Simulation summary

According to r²SCAN, a neutral Pd vacancy in CaPdIn4 [P21/m] (24-atom cell, from the pure elements) has an E_f of 1.73 eV.
At the HSE06 level, a neutral calcium monovacancy in Sn2In3CoCa3 [P-62m] (27-atom cell, chemical potentials of the pure elements) (remark: doubtful: it includes the strain energy of another functional's geometry) shows an E_f of 1.58 eV.
At the HSE06 level, a neutral arsenic monovacancy (site 3 of 3) in GaIn4P2As3 [P1] (30-atom cell, chemical potentials of the pure elements) (remark: doubtful: it includes the strain energy of another functional's geometry) shows an E_f of 3.14 eV.
At the HSE06 level, a neutral silver self-interstitial in AgPdRb2F6 [I4/mmm] (30-atom cell, chemical potentials of the pure elements) (remark: doubtful: it includes the strain energy of another functional's geometry) shows an E_f of 1.04 eV.
At the r²SCAN level, a neutral Ni vacancy in Rh2NiAl4 [R-3m] (28-atom cell, from the pure elements) shows an E_f of 1.55 eV.
At the PBEsol level, a neutral N vacancy (site 2 of 6) in Ga3AlN3P [P3m1] (48-atom cell, from the pure elements) shows an E_f of 5.29 eV.
At the optB88-vdW level, a neutral Si-on-Ge antisite in YIr6Ge3Si [P-6m2] (33-atom cell, from the pure elements) (remark: doubtful: it includes the strain energy of another functional's geometry) shows an E_f of -1.06 eV.
At the r²SCAN+rVV10 level, a neutral palladium-on-phosphorus antisite in PdScP [Pnma] (24-atom cell, chemical potentials of the pure elements) shows an E_f of 2.63 eV.
According to r²SCAN, a neutral germanium monovacancy in FeTi6Ge2 [P-62m] (27-atom cell, chemical potentials of the pure elements) has an E_f of 3.77 eV.
According to HSE06, a neutral carbon interstitial defect in Nb5S2 [P-1] (28-atom supercell, S-rich conditions) (remark: doubtful: it includes the strain energy of another functional's geometry) has an E_f of -0.73 eV.
According to AM05, a neutral hafnium monovacancy (site 1 of 3) in NbTiHf3N5 [R3m] (40-atom cell, chemical potentials of the pure elements) (remark: doubtful: it includes the strain energy of another functional's geometry) has an E_f of 2.80 eV.
According to rVV10, a neutral copper interstitial defect in VB2F8 [C2/m] (33-atom cell, chemical potentials of the pure elements) has an E_f of 3.32 eV.
At the r²SCAN+rVV10 level, a neutral Ca vacancy in Ca2Cr3O8 [C2/m] (26-atom cell, from the pure elements) (remark: doubtful: it includes the strain energy of another functional's geometry) shows an E_f of 8.08 eV.
At the r²SCAN level, a neutral oxygen monovacancy (next to 2 Fe and 4 Mg) in FeVMg6O8 [P4/mmm] (32-atom cell, chemical potentials of the pure elements) (remark: doubtful: the reference from which the result counts may be unsound) shows an E_f of 5.73 eV.
According to r²SCAN+D3(BJ)-ATM, a neutral helium interstitial defect in GaAuZr6 [Pm-3] (32-atom cell, chemical potentials of the pure elements) has an E_f of 2.42 eV.
According to SevenNet-l3i5 (machine-learned potential), a neutral zinc monovacancy (12-fold site) in Zn2Sc [P6_3/mmc] (36-atom supercell, Zn-rich conditions) has an E_f of 1.07 eV.
According to vdW-DF3-opt2, a neutral gold monovacancy in Au2IrSc [P4/mmm] (32-atom cell, chemical potentials of the pure elements) (remark: doubtful: it includes the strain energy of another functional's geometry) has an E_f of 1.65 eV.
According to HSE06, a neutral Sn-on-Ca antisite (site 1 of 3) in Ca5Au2Sn [Fmmm] (32-atom cell, from the pure elements) (remark: doubtful: it includes the strain energy of another functional's geometry) has an E_f of 0.04 eV.
According to r²SCAN, a neutral sulfur monovacancy (site 4 of 4) in HgCdSSe [Cm] (32-atom cell, chemical potentials of the pure elements) has an E_f of 1.91 eV.
At the OFR2 level, a neutral iridium monovacancy in Ir6Ti2B [Fm-3m] (36-atom cell, chemical potentials of the pure elements) (remark: doubtful: it includes the strain energy of another functional's geometry) shows an E_f of 2.00 eV.
According to PBEsol, a neutral Co vacancy (site 1 of 5) in Co7Ni5 [Pmm2] (36-atom cell, Ni-rich) has an E_f of 1.89 eV.
At the PET-MAD-S 1.6 (machine-learned potential) level, a neutral magnesium monovacancy in ZnCuLaMg [F-43m] (32-atom cell, chemical potentials of the pure elements) shows an E_f of 1.55 eV.
According to r²SCAN, a neutral tellurium monovacancy (site 2 of 2) in ordered CdSe0.25Te0.75 [P-4m2] (32-atom cell, chemical potentials of the pure elements) (remark: doubtful: it includes the strain energy of another functional's geometry) has an E_f of 2.61 eV.
According to PBEsol, a neutral Sc vacancy in Sc2HfNiCu2Al3 [Cm] (27-atom cell, from the pure elements) has an E_f of 3.22 eV.